formula  symmetry  functional  volume [Å³ per atom]
PbAs2Se2Te2  R-3m  r²SCAN+rVV10  27